DFT results

We ran HSE06 on W(Hf)–Si(Hf) in baddeleyite-type HfO2 (charge 0, spin 1, about C1 symmetry, nucleus: Hf with 7 O at 2.07 to 2.30 Å, 3.33 Å from the atom with the most spin) and found that its N↑ − N↓ in the atom's Voronoi cell is 0.005 electrons, its s-orbital spin population in the atom's PAW sphere is 0.001 electrons and its d-orbital spin population in the atom's PAW sphere is 0.004 electrons.